Computed values

With r²SCAN, we obtain for As2S3SiY6 [C2/m, monoclinic] a mean interband ε″ (800–2500 nm) of 2.1.
Calculations on Ca6Cu2Sn7 [C2/m, monoclinic] with r²SCAN yield a mean interband ε″ (800–2500 nm) of 15.
Calculations on YCu2Sn2 [P4/nmm] with r²SCAN yield a mean interband ε″ (800–2500 nm) of 24.
Calculations on Ga7Sr2Zn [P-4m2, tetragonal] with r²SCAN yield a mean interband ε″ (800–2500 nm) of 23.
With r²SCAN+rVV10, we obtain for AsGaLa4Se2 [P2/m, monoclinic] a mean interband ε″ (800–2500 nm) of 20.
With r²SCAN, we obtain for CoFeV [I4mm, tetragonal] a mean interband ε″ (800–2500 nm) of 28.
Calculations on EuH5La [I4_1md, tetragonal] with r²SCAN yield a mean interband ε″ (800–2500 nm) of 3.9.
With r²SCAN+rVV10, we obtain for Ag2BaGaTe4 [I-42m, tetragonal] a mean interband ε″ (800–2500 nm) of 5.2.
Calculations on Nd3Pt7Sb4 [C2/m, monoclinic] with r²SCAN yield a mean interband ε″ (800–2500 nm) of 27.
With r²SCAN, we obtain for ScNb2Ga2 [P4/mbm] a mean interband ε″ (800–2500 nm) of 28.
Calculations on Ba3Mg2Sn9 [Immm, orthorhombic] with r²SCAN yield a mean interband ε″ (800–2500 nm) of 28.
With r²SCAN, we obtain for AgMg2Pd9 [P4/mmm, tetragonal] a mean interband ε″ (800–2500 nm) of 41.